First-principles data

Task: estimate the r²SCAN result for a (101) thin film of Al5 Cu2 (thickness ≈ 8 Å, Ni substituted for the outermost Cu).
Answer: DOS within ~0.2 eV of EF 0.365 states/eV per atom